First-principles data

## Cs2Li2NpS4 (C2/m)
r²SCAN+rVV10 results
distance to the next valence band of its spin: 0.04 eV